{"compound": "wurtzite GaN", "space_group": "P63mc", "system": "K on Ga's site, charge 0, spin 1, about Cs symmetry, nucleus: Ga with 4 N at 1.93 to 1.94 Å, 1.94 Å from the atom with the most spin, mean of 2 alike", "method": "HSE06", "⁶⁹Ga quadrupolar coupling constant C_Q [MHz]": 18.0, "η_Q": 0.36, "Voronoi spin population of the atom [electrons]": -0.007, "site-projected net spin of s character (PAW sphere) [electrons]": -0.005, "p-projected spin magnetization within the atom's PAW sphere [electrons]": -0.013, "atomic d spin population ρ_d (PAW sphere) [electrons]": 0.008}
{"compound": "Ag at the Σ11 (113)[1-10] symmetric tilt grain boundary in fcc Rh", "system": "substituting for Rh, 1.19 solute atoms per nm²", "method": "LAK + Landauer transport", "remark": "the same calculation in r2SCAN missed its lab check on pure metals' clean boundaries; may not be converged", "excess specific resistance relative to the clean boundary [fΩ m²]": 0.049, "RA product [fΩ m²]": 0.235, "average reflection probability R [%]": 35.9, "G/A (Landauer) [×10¹⁵ S/m²]": 1.526}
{"compound": "the second intermediate in the aqueous cleavage of the B-N bond of B(NH2)2-NHB(NH2)2 (a cluster model of boron nitride) by water", "system": "3 further explicit waters, in pure water, associative path; at this point: adduct", "method": "B3LYP-D4/C-PCM", "B-N bond distance (bond to the leaving group) [Å]": 1.614, "length of the new B-O bond [Å]": 1.431, "new bond–leaving group bond angle [degrees]": 111}
{"compound": "hydroxylated (001) face of monoclinic-phase ZrO2 bearing 7.5 bridging OH groups per square nanometer", "system": "Si atom (in C3H9Si; bonded to 3 C, and to O of the surface) of the adsorbed product of the step O-H* + SiMe3(NMe2) → O-SiMe3* + HNMe2, surface coverage 0.93 nm⁻²", "method": "PBEsol ΔSCF on r²SCAN+rVV10 geometries", "remark": "its lab check passed, but had no case like this; the product may have lower forms", "Si 2p3/2 BE (vs. E_vac of the adsorbate-free surface, one-point calibration to experiment) [eV]": 105.43}
{"compound": "amorphous In-Ga mixed oxide with a molar In-to-Ga ratio of 1:2", "system": "Ga atom (neighbours O at 1.85, 1.94, 2.05 and 2.05 Å; H at 1.72 Å; nearest metal Ga at 2.96 Å; 1.72 Å from the defect) at an O vacancy holding one H (charge +1; as H on metal; the missing O was bonded to 1 In and 2 Ga; nearest metals Ga at 1.9 Å, In at 2.3 Å, Ga at 2.5 Å, Ga at 2.8 Å and Ga at 3.5 Å)", "method": "LAK ΔSCF on r²SCAN geometries", "remark": "not checked against measurements; a learned potential made the glass; without the cell's charged background, about 0.2 eV higher per unit of positive charge", "Ga 2p core-level shift (CLS) from the mean Ga binding energy in the pristine film [eV]": 0.25}
{"compound": "pristine Mo(110) slab", "system": "band of the antisymmetric deformation of CH3 bonded to Mo and Si (the higher in wavenumber of 2 such; 2 modes per cell) at the reacting site before the step Cl* + SiMe3* → SiMe3Cl (earlier: SiMe3Cl dissociates at its bond to Cl), simulation cell of 1.1 nm²", "method": "GGA-PBEsol", "remark": "not checked against measurements", "surface-normal component of the infrared intensity per cell [km/mol]": 0.3}
{"compound": "hafnium zirconium oxide (HfZrO4)", "space_group": "#7", "system": "substitutional scandium on the hafnium site, total spin moment of 2 μB in the +1 charge state and 1 μB in the 0 charge state", "method": "r²SCAN", "remark": "the same atoms are lower as another defect; one charge would lose its carrier to a band; from an extrapolated curve; such values missed their lab check", "Franck–Condon relaxation energy in charge state +1 after a vertical transition from charge state 0 [eV]": 0.66, "electron–phonon coupling strength (Huang–Rhys factor) in charge state +1, from the geometry of charge state 0": 18}
{"compound": "amorphous In-Ga-Zn oxide (In:Ga:Zn = 5:1:3)", "system": "In atom (bonded to 6 O; 3.95 Å from the defect) at an O vacancy holding one H (charge +1; as H on metal; the missing O was bonded to 2 In and 2 Zn; nearest metals Zn at 1.8 Å, In at 2.2 Å, In at 2.2 Å, Zn at 2.9 Å and Zn at 3.5 Å)", "method": "LAK on r²SCAN geometries", "remark": "such values missed their lab check, which had only other elements; a learned potential made the glass", "¹¹⁵In NMR quadrupolar coupling parameter C_Q [MHz]": -136}
{"compound": "cubic ZnSe", "system": "substitutional copper on the zinc site, lowest-energy configuration for each charge state", "method": "HSE06", "remark": "not checked against measurements", "relaxation volume (charge state -1, electron reservoir at the VBM) [Å³]": -4.5, "trace of the relaxation volume tensor for q = -1, E_F at the CBM [Å³]": -16.0, "slope of defect formation energy vs. (001) biaxial tensile strain, charge state -1, Fermi level at VBM [meV/%]": 15, "rate of change of formation energy with axial tensile strain, stress applied along [110] only, charge -1, electron chemical potential at the valence band maximum [meV/%]": 7}
{"compound": "dissociation of adsorbed CH3N into adsorbed CH2N and H on the Al/Ru-terminated RuAl(110) surface", "method": "rev-vdW-DF2", "length of the breaking C-H bond in the transition state [Å]": 1.56, "modulus of the imaginary harmonic frequency of the transition structure on a rigid slab [cm-1]": 772, "net Bader charge of the adsorbate at the transition state [e]": -0.94, "zero-point energy correction to the forward activation energy [eV]": -0.13}
{"compound": "gas-phase dissociative ionization e⁻ + CoCp(C4H6) → Co(C4H6) + Cp⁺ + 2 e⁻", "system": "ligand: butadiene", "method": "r²SCAN-D4//ωB97X-D3(BJ)", "remark": "not checked against measurements; the double hybrid and the other functionals disagree; a ground state's spin is unsure", "thermochemical threshold at 0 K [eV]": 12.42}
{"compound": "intermediate in the aqueous cleavage of the Si-H bond of SiH3-H by HF2⁻ with NH4⁺", "system": "3 further explicit waters, etchant at 1 mol/L, its parts already together, associative path; at this point: adduct", "method": "ωB97M-V/SMD//B3LYP-D4", "Wiberg bond order between the central Si and the leaving H": 0.92, "charge of the central Si in Knizia's intrinsic atomic orbital scheme [e]": 0.70, "IAO charge on the leaving H [e]": -0.20, "WBI(Si–F, new bond)": 0.28}
{"compound": "metathesis reaction ZrH3Cl + BH3 → ZrH4 + BH2Cl in the gas phase", "method": "ωB97X-D3(BJ)", "length of the newly formed Zr–H bond in the first product [Å]": 1.85, "MBO(Zr–H) for the new bond in the first product": 0.96, "Hirshfeld partial charge on the Zr atom of the first product [e]": 0.73}
{"compound": "monoclinic HfO2", "space_group": "#14", "system": "complex formed by substitutional yttrium on the hafnium site and substitutional zirconium on the hafnium site, charge +1, spin 1, about C1 symmetry, nucleus: Zr with 7 O at 2.00 to 2.27 Å, part of the defect, 3.65 Å from the atom with the most spin", "method": "HSE06", "remark": "the isotropic part is numerically unsure by about 3 MHz; the isotropic part lacks core polarization", "⁹¹Zr Fermi contact term A_iso [MHz]": 0.33}
{"compound": "parallel bilayer of GaSe-type InTe in AbbA BccB stacking", "system": "stacking listed bottom to top, anions in uppercase", "method": "optB86b-vdW", "remark": "not checked against measurements; sensitive to the choice of valence shells", "interlayer spacing d (between the facing atomic planes) [Å]": 3.223}
{"compound": "reactant complex of the gas-phase silylation Ru(Me-amd)2(CO)2 + SiH2Cl2 → Ru(Me-amd)(SiHCl2)(CO)2 + HMe-amd", "system": "singlet; HMe-amd: N,N'-dimethylacetamidine, Me-amd: N,N'-dimethylacetamidinate", "method": "ωB97X-D3(BJ)", "r_H–N (bond formed during the reaction) [Å]": 2.49, "Mayer bond order (MBO) of the H–N bond created during the reaction": 0.00}
{"compound": "As DB with one Al, one Ga and one In back bond near the Al₂O₃/As-terminated In₀.₅Ga₀.₅As(001) interface", "system": "1.1 Å into the In0.5Ga0.5As from interface 1, the upper As-terminated (001) face of In0.5Ga0.5As against Al2O3, total charge 0, reaction: among the atoms of As-H + HF, a step that breaks As-H, Al-O and F-H and forms As-As, O-Al, O-Al, Al-O, Al-O and H-H", "method": "HISS", "remark": "one path at one site in one model; an end point may not be fully relaxed; may include a change elsewhere in the stack; not checked against measurements", "energy of reaction (final minus initial state) [eV]": -1.48}
{"compound": "reaction Ru(CH3)Cp(CO)2(g) + 8 CH3CH(CH3)OH(g) → Ru(s) + 8 CH3C(CH3)O(g) + 2 CO(g) + 6 CH4(g)", "method": "ωB97M(2) with measured sublimation enthalpies", "remark": "the same calculation in ωB97M-V missed its lab check", "ΔH_r at 298 K [eV]": 0.13}
{"compound": "amorphous In-Ga-Zn oxide (In:Ga:Zn = 2:1:1)", "system": "13 non-hydroxyl O atoms (those within 4 Å of the defect) at interstitial H (charge +1; as a hydroxyl; nearest metals Ga at 2.3 Å, In at 2.6 Å, In at 2.8 Å, Ga at 3.1 Å and In at 3.2 Å)", "method": "r²SCAN", "remark": "not checked against measurements; a learned potential made the glass; includes a lasting rearrangement of the glass; without the cell's charged background, about 0.2 eV higher per unit of positive charge", "average initial-state O 1s BE shift vs. the same atoms in the defect-free cell [eV]": 0.04}
{"compound": "acidic hydrolysis of Si(OH)3-OH at the Si-O bond by H3O⁺ in aqueous solution", "system": "no additional explicit waters, 1 M etchant, associative pathway", "method": "ωB97M-V/SMD//B3LYP-D4", "remark": "this method missed its lab check; with so few waters the separated reactants lie too high, so the etchant seems too reactive", "electronic energy change on forming the reactant complex from the isolated reactants [kJ mol⁻¹]": -36.0, "electronic energy of transition state 1 (silicon–oxygen bond formation) referenced to the infinitely separated reactants [kJ mol⁻¹]": 13.1, "electronic energy of the intermediate adduct with respect to the isolated reactants [kJ mol⁻¹]": -20.5, "electronic energy of the second transition state (Si–O bond breaking) with respect to the isolated reactants [kJ mol⁻¹]": 12.4, "electronic energy ΔE of the product complex referenced to the free reactants [kJ mol⁻¹]": -35.7}
{"compound": "orthorhombic iridium silicide (IrSi)", "space_group": "#62", "system": "silicon vacancy hopping, self-diffusion, lattice parameters b < a < c, rich limits from the elemental reference phases or the onset of spontaneous vacancy formation, neglecting other compounds", "method": "RPBE on r²SCAN geometries", "remark": "the same calculation in r2SCAN missed its lab check; diffusion in real samples may be far faster", "diffusion activation energy at the equilibrium vacancy concentration under Ir-rich conditions [eV]": 2.98, "diffusion activation energy at the equilibrium vacancy concentration under Si-rich conditions [eV]": 4.31}
{"compound": "additional niobium atom in the amorphous Hf41Si11N48 matrix", "system": "inserted into the largest voids, then relaxed, average over sites", "method": "PBEsol on r²SCAN geometries", "remark": "the same calculation in r2SCAN missed its lab check; a learned potential made the glass; single hops understate the barrier to diffusion", "lowest single-hop migration barrier [eV]": 1.60, "transition-state solution energy for the easiest hop, relative to bulk niobium [eV]": 1.89}
{"compound": "amorphous In-Zn mixed oxide with a molar In-to-Zn ratio of 1:5", "system": "Zn atom (bonded to 4 O; to 5 O without the defect; 3.50 Å from the defect) at interstitial H (charge -1; as H on metal; nearest metals Zn at 1.7 Å, Zn at 1.7 Å, Zn at 2.6 Å, In at 2.6 Å and In at 3.3 Å)", "method": "HSE06 on r²SCAN geometries", "remark": "such values missed their lab check; a learned potential made the glass; usually not the lowest form at this charge", "electric quadrupole interaction constant C_Q(⁶⁷Zn) [MHz]": 19.3}
{"compound": "4H-SiC", "system": "complex formed by a carbon-on-silicon antisite and substitutional vanadium on the silicon site, lowest-energy configuration for each charge state", "method": "DD-r²SCAN", "remark": "not checked against measurements", "P_min (q = -1, E_F at VBM), lowest principal value of the elastic dipole tensor P_ij (P > 0 for expansion) [eV]": -7.7, "intermediate principal value of the elastic dipole tensor (positive = expansive) for charge state -1, Fermi level at the VBM [eV]": -5.9, "highest elastic dipole principal value for the defect with charge -1, Fermi level at the top of the valence band (expansion positive) [eV]": -3.1}
{"compound": "α-cristobalite SiO2(101) slab with 4.9 single Si–OH groups per square nanometer of surface", "system": "reaction La-O-H* + LaCp3 → La-O-La(C5H5)2* + CpH (next cycle's ligand exchange; following O-H* + LaCp3 → O-La(C5H5)2* + CpH and then O-La(C5H5)2* + H2O → O-La(C5H5)(OH)* + CpH and then O-La(C5H5)(OH)* + H2O → O-La(OH)2* + CpH; the grafted La is bonded to two O and two OH of the surface), simulation cell of area 1.63 nm²", "method": "HSE06-D3(BJ)//r²SCAN+rVV10", "remark": "not checked against measurements; the reference surface relaxed to a lower form; the starting fragment isn't quite the equation's", "energy change on reactant adsorption (adsorbed minus separated) [eV]": -1.71, "overall reaction energy ΔE (isolated reactants → isolated products) [eV]": -0.90, "energy of the adsorbed products relative to the separated reactants, prior to desorption [eV]": -1.39, "desorption energy of the gas-phase product [eV]": 0.48}
{"compound": "the aqueous oxidation of the Al-As bond of Al(OH)2(H2O)-AsH2 (a cluster model of AlAs) by H2O2", "system": "3 further explicit waters, etchant at 1 mol/L, multistep oxidation", "method": "ωB97M-V/C-PCM//B3LYP-D4", "remark": "this method missed its lab check; includes the metal's uptake of water; the metal may hold too few waters", "ΔG(separated reactants → reactant complex) at 25 °C [kJ mol⁻¹]": -17.0, "Gibbs free energy of the first transition state (Al-O bond formation) relative to the separated reactants at 25 °C [kJ mol⁻¹]": 5.6, "relative free energy ΔG of IM1 at 25 °C (bond still intact, new ligand other than water at the metal centre, separated reactants taken as zero) [kJ mol⁻¹]": -3.1, "Gibbs free energy of TS2 (2 H transfers) relative to the separated reactants at 25 °C [kJ mol⁻¹]": 21.0, "G_rel of intermediate 2 after coordination of a new non-water ligand to the metal and before bond cleavage (25 °C, reference: separated reactants) [kJ mol⁻¹]": -15.2, "free energy of transition state 3 relative to the isolated reactants, As-O bond forming while the Al-As and O-O bonds break with H transfer, 25 °C [kJ mol⁻¹]": 44.9}
{"compound": "wurtzite AlN", "space_group": "#186", "system": "complex formed by substitutional germanium on the aluminum site and the aluminum vacancy, charge state 0, total spin 1, approximate point group C1", "method": "HSE06", "N↑ − N↓ summed over all Al atoms [electrons]": 0.01, "N↑ − N↓ summed over all Ge atoms [electrons]": 0.00, "N↑ − N↓ summed over all N atoms [electrons]": 1.99}
{"compound": "HfO2:(Al,Nb) in the polar Pca2₁ phase, on 6.25% and 6.25% of cation sites respectively", "system": "(001) layer under equibiaxial strain of -2%, one Hf28Al2Nb2O64 special quasi-random cell, domain-wall-free polarization reversal through the tetragonal phase", "method": "r²SCAN+rVV10", "remark": "this method missed its lab check; the tetragonal structure is distorted; real films switch at far lower fields", "forward intrinsic coercive field (maximum-slope estimate from the switching path) [MV/cm]": 16.3, "theoretical intrinsic coercivity from the steepest slope of the polarization-reversal path, backward [MV/cm]": 21.2}
{"compound": "NbSi2", "space_group": "P6222", "system": "Cr migration by the vacancy mechanism, on Nb's site, paired with a vacancy of Nb", "method": "r²SCAN", "chromium Bader net charge in the minimum-energy state [e]": 0.53, "magnetic moment of Cr in the lowest-energy state [μB]": 0.66, "ΔV_rel (ground state) [Å³]": -12.8, "closest Cr-Si contact in the lowest-energy structure [Å]": 2.51, "closest Cr-Nb contact in the lowest-energy structure [Å]": 3.22}
{"compound": "cubic lithium fluoride (LiF)", "space_group": "#225", "system": "(110) slab, slab thickness 15.5 Å, stepped cleavage surface, lateral cell dimensions 3.99 × 5.64 Å, Li at depth 1.40 Å from the uppermost atom", "method": "r²SCAN", "Bader charge [e]": 0.91, "minimum Li-F distance [Å]": 1.915}
{"compound": "the reaction Ta(CH3)3(NH)Cl2* + H* → Ta(CH3)2(NH)Cl2* + CH4* on N-terminated ε-TaN(10-11)", "method": "rev-vdW-DF2", "remark": "this method missed its lab check; the path may rise further; a lower path, on which other bonds change too, may exist; only an estimate, as no saddle converged", "ΔE‡ from the separately adsorbed reactants [eV]": 1.77}
{"compound": "Ge dangling bond (backed by three Si) with added F near the interface of SiO2 on relaxed Si0.75Ge0.25(001)", "system": "at a depth of 0.6 Å in the Si0.75Ge0.25 from interface 2", "method": "HSE06", "remark": "one site in one model; shallow levels aren't counted; a lower structure may be missing", "charge state with the lowest formation energy at every Fermi level in the Si0.75Ge0.25 gap [e]": 0.00}